## 4H-carborundum (space group P63mc), silicon self-interstitial, minimum-energy configuration at every charge state
HSE06 results
remark: not checked against measurements
lowest principal value of the elastic dipole (positive if it expands the crystal) (charge +2, Fermi level at the valence band top): 16.1 eV
middle principal value of the elastic dipole (positive if it expands the crystal) (charge +2, Fermi level at the valence band top): 16.1 eV
highest principal value of the elastic dipole (positive if it expands the crystal) (charge +2, Fermi level at the valence band top): 17.6 eV